Calculated properties

the product complex of the gas-phase ligand exchange Ti(N(CH3)2)3Cp + AlCl3 → Ti(N(CH3)2)3Cl + AlCpCl2, singlet; PBE0-D3(BJ)//ωB97X-D3(BJ) (remark: not checked against measurements); H(298 K) − ΣH(free reactants, 298 K): -63.2 kJ mol⁻¹
polar Pca2₁ Hf0.5Zr0.5O2 containing Ba on 3.12% of cation sites together with compensating O-site vacancies on 1.56% of O sites, clamped to the polar phase's (111) plane at -1% biaxial strain, in its own lowest orientation, one quasi-random Zr16Hf15BaO63 cell; PBEsol (remark: not checked against measurements); theoretical E_g (counting any defect levels): 3.79 eV
free-standing (001) slab of monoclinic (P21/c) Hf0.5Zr0.5O2 with 6 cation layers, Hf and Zr in alternate planes, 2×1 cell, bare, doped with 1 La for Hf and 1 interstitial H per 53 Å² cell, dopants in the second cation layer at the face with the lower vacuum level before doping; LDA on r2SCAN+rVV10 geometries (remark: the same calculation in r2SCAN+rVV10 missed its lab check; includes a move of the H to the surface); segregation energy relative to the film center (negative if favorable): -0.212 eV per La
BAs (F-43m) with Se on 6.25% of the As sites (2.3×10²¹ cm⁻³), periodic array of neutral dopants, at the undoped r2SCAN lattice, no spin-orbit coupling; r2SCAN (remark: not checked against measurements); E_F relative to the CB edge: 0.417 eV
Nb_2 cluster on the clean NiSi(010) surface, Pnma setting with b as the shortest lattice parameter, lowest form found, including any reaction with the surface; r2SCAN+rVV10 (remark: this method missed its lab check; may include a change of the surface itself; it reacts with the surface, and a lower structure may well be missing; the thin slab distorts; the surface is metastable, as it has a lower form); binding energy per atom relative to isolated adatoms (positive = bound): 0.12 eV
MoO2I2 on Mo(321) with 12.6 preadsorbed NH per nm², 1.11 nm² cell; optB88-vdW//rev-vdW-DF2 (remark: the same calculation in rev-vdW-DF2 missed its lab check on clean surfaces; it may split as it lands); adsorption energy E_ads (negative = bound): -4.14 eV
amorphous In-Ga-Zn oxide (In:Ga:Zn = 2:3:1), O atom (bonded to 2 Ga and 1 Zn; 2.84 Å from the defect) at an O vacancy holding two H (charge +2; as one H on metal and a hydroxyl; the missing O was bonded to 1 In and 2 Ga; nearest metals Ga at 1.9 Å, In at 2.1 Å, Ga at 2.5 Å, In at 3.1 Å and Ga at 3.5 Å); r2SCAN (remark: such values missed their lab check; a learned potential made the glass); ¹⁷O quadrupolar coupling constant C_Q: 5.58 MHz; η (EFG): 0.25
ZB InP, interstitial Pt, neutral, 1e20 defects/cm³, 300 K, relaxation-time approximation; PBEsol (partly with r2SCAN force constants) + T-matrix and Boltzmann transport (remark: the same calculation in r2SCAN missed its lab check; from a small supercell, whose images affect the defect strongly; rough, as an atom is too loosely held to be harmonic); ν at 50% cumulative κ_L: 1.4 THz; phonon mean free path at 50% cumulative thermal conductivity: 82 nm
ferroelectric orthorhombic HfO2, Sc–Ta defect pair (Sc_Hf–Ta_Hf), charge -1, spin 1/2, about C1 symmetry, nucleus: Hf with 7 O at 2.04 to 2.25 Å, 3.51 Å from the atom with the most spin; DD-PBE0 on HSE06 geometries (remark: the electron may be partly the host's own); local spin population from Voronoi analysis: 0.004 electrons
non-crystalline In–Ga–Zn oxide with [In]:[Ga]:[Zn] = 1:3:6, O atom (bonded to 4 Zn; 3.63 Å from the defect) at an O vacancy with one H 3.7 Å away (charge -1; as H on metal; the missing O was bonded to 1 Ga and 3 Zn; the metals nearest to the vacant site are Ga at 1.3 Å, Ga at 1.7 Å, Zn at 2.3 Å, Zn at 3.3 Å and Zn at 3.4 Å); HSE06 on r2SCAN geometries (remark: such values missed their lab check; a learned potential made the glass; metals trap two of the electrons, and in HSE06 such forms are almost never as stable as charge +1); ¹⁷O quadrupolar coupling constant C_Q: 2.32 MHz
gaseous Al(C5Me5)Me, name: methyl(pentamethylcyclopentadienyl)aluminium; G0W0@ωB97X-D3(BJ)//ωB97X-D3(BJ) (remark: not checked against measurements); ionization energy of occupied level 7, counted from the highest, degenerate levels grouped: 12.7 eV; ionization energy of occupied level 8, counted from the highest, degenerate levels grouped: 12.8 eV; ionization energy of occupied level 9, counted from the highest, degenerate levels grouped: 12.9 eV; ionization energy of occupied level 10, counted from the highest, degenerate levels grouped: 13.1 eV; ionization energy of occupied level 11, counted from the highest, degenerate levels grouped: 13.1 eV; ionization energy of occupied level 12, counted from the highest, degenerate levels grouped: 13.4 eV
Cl2/Ge(100)-(2×1) with OH and H on opposite ends of each dimer and every OH on the same side of the row, coverage 0.78 per nm², reacted: split into Cl (on Ge) and Cl (unbound), 1 Cl-Cl bond opened; RPBE-D3//r2SCAN+rVV10 (remark: not checked against measurements; other products may be lower); adsorption energy with surface reaction, referenced to the gas-phase molecule (exothermic negative): -2.99 eV
hafnium diffusion along the coincidence-site-lattice interface between copper (111) and titanium-terminated TiN(111), matched at 4:3 surface cells, rotated by 30°, TiN strained by -2.4% and -2.4%; RPBE (remark: the same calculation in r2SCAN missed its lab check; an idealized interface); relative energy of substitutional Hf, referenced to the most stable Hf state there: 0.00 eV; energy of the Hf_Cu–V_Cu pair relative to the most stable Hf state there: 0.42 eV; E(Hf interstitial or interstitialcy) − E(most stable Hf state there): 0.39 eV
Al7 Ga1 N8 (Cm), interstitial Li, an ordered alloy; r2SCAN; d_min(Li–N), q = +1: 1.93 Å
an extra Ta atom in hydrogenated amorphous silicon carbonitride (SiCN:H) with 39% H, charge +3, Fermi level at mid-gap, mean over cells' lowest sites; r2SCAN (remark: not checked against measurements; the glass is a bond-switching model; an electronic state is unsure; the glass settled further in some cells); E_sol (ref. bulk Ta): 6.05 eV; formation energy with μ_Ta set to the energy of an isolated Ta atom: -1.87 eV
uncharged 180° domain wall in an SnS-type monolayer of Ge2SSe (Ge and S above, Ge and Se below), started between two rows, two walls per 10 cells; LDA (remark: not checked against measurements; the wall may be at a saddle, and functionals differ widely); domain wall energy (negative if stripe domains are favored): 46.08 meV/Å; wall width w from the largest gradient between rows: 6.5 Å; maximum polar displacement between domain walls normalized to the single-domain value: 0.97
rutile TiO2 (P4_2/mnm), Pd atom occupying a Ti lattice site, charge -2, spin 1, about D2h symmetry, nucleus: O with 2 Ti at 1.86 Å and 1 Pd at 2.16 Å, 2.16 Å from the atom with the most spin, mean of 4 alike; r2SCAN on HSE06 geometries; oxygen-17 quadrupole coupling constant (QCC): -2.64 MHz; local spin population from Voronoi analysis: 0.086 electrons
the aqueous cleavage of the Ta-O bond of TaO(OH)2-OTaO(OH)2 (a cluster model of Ta2O5) by OH⁻, 3 further explicit waters, etchant at 1 mol/L, hydrolysis; ωB97M-V/SMD//B3LYP-D4 (remark: this method missed its lab check; the metal has fewer neighbors than in many solids, so may react far more easily than its film; the metal may hold too few waters; ωB97M-V's barriers on metals are below measured ones; forms with a further bridge, which can be much lower, were left out); effective activation Gibbs energy at 25 °C (maximum rise above the lowest preceding minimum, reactants included): 52.5 kJ mol⁻¹; log10(k_Eyring/s⁻¹) per bond at 25 °C with 1 mol/L etchant: 3.6
zincblende AlAs (F-43m), vacancy–H defect pair (V_As–H_i), charge -2, atom: Al with 1 H at 1.84 Å, 2 Al at 2.66 to 2.67 Å and 3 As at 2.67 to 2.92 Å, part of the defect; r2SCAN ΔSCF (remark: such values missed their lab check, which had only other elements; one k-point can split like atoms by about 0.3 eV); Al 2p XPS chemical shift relative to the defect-free host: -1.17 eV; initial-state component of the aluminum 2p XPS chemical shift, referenced to the defect-free host: -0.96 eV; final-state contribution to the Al 2p core-level shift relative to the perfect crystal: -0.21 eV
BN (F-43m), Si on B's site next to a vacancy of B, charge +1, spin 3/2, about Cs symmetry, nucleus: N with 2 B at 1.52 Å and 1 Si at 1.65 Å, 2.6 Å from the atom with the most spin; PBEsol on HSE06 geometries; isotropic hyperfine parameter A_iso of ¹⁴N: 15.3 MHz; ¹⁴N dipolar HFCC A_dip (A∥ = A_iso + 2A_dip): 5.14 MHz; e²Qq/h (¹⁴N): -0.71 MHz; local spin population from Voronoi analysis: 0.316 electrons
bare θ-TaN(0001), ending in Ta, surface Ta atom (bonded to 3 N, and to Cl and Mo of the adsorbate; 0.1 Å above the adsorbate-free surface's top heavy atom) beside reacted MoCl5 (split into Cl2Mo (on Ta) and 3 × Cl (on Ta)), coverage 1.12 per nm²; RPBE ΔSCF on r2SCAN+rVV10 geometries (remark: its lab check passed, but had no case like this; the surface is metastable, as it has a lower form; its calibration, in a metal, may not carry over; other products may be lower); Ta 4f7/2 binding energy (referenced to the Fermi level, calibrated to one measured line): 22.81 eV
reaction Ru(C2H5)Cp(CO)2* → Ru(cyclo[CCHCHCHCH])(C2H5)(CO)2* + H* on Ru(0001) precovered with 10.1 O per nm², 1.59 nm² cell; harmonic transition-state theory on rev-vdW-DF2 (remark: this method missed its lab check on clean surfaces' barriers; may be too fast, as any rise to the separated fragments isn't counted); lg(k_fwd/s⁻¹) at 200 °C: 3.3; lg(k_fwd/s⁻¹) at 300 °C: 5.4; lg(k_fwd/s⁻¹) at 400 °C: 6.9
tetragonal rutile SnO2, C atom occupying an O lattice site, net spin 0 μB at charge +4 and 1 μB at charge +3, in a metastable form at charge +3; HISS (remark: it has rearranged away from the named sites; one charge is never the lowest (negative U); the same atoms are lower as another defect; an unsure charge correction; such values missed their lab check); reorganization energy in charge state +4, from the optimized geometry of charge state +3: 1.23 eV; mean number of phonons emitted (Huang–Rhys factor) on relaxing in charge state +4 from the charge +3 geometry: 39; effective harmonic phonon energy of the q = +4 potential energy curve in the +4/+3 configuration coordinate diagram: 27 meV; effective harmonic phonon energy of the q = +3 potential energy curve in the +4/+3 configuration coordinate diagram: 26 meV; spectral width of the emission at T = 0 K (h⁺ capture, initial q = +3): 0.52 eV
HfB2 (P6/mmm), Cr migration by the vacancy mechanism, on Hf's site, paired with a vacancy of Hf, rich limits set by the pure elements or spontaneous vacancies, ignoring other compounds; RPBE on r2SCAN geometries (remark: the same calculation in r2SCAN missed its lab check; may not be converged with the cell's size; diffusion in real samples may be far faster); Hf-rich activation energy for diffusion via equilibrium vacancies: 9.48 eV; B-rich activation energy for diffusion via equilibrium vacancies: 6.55 eV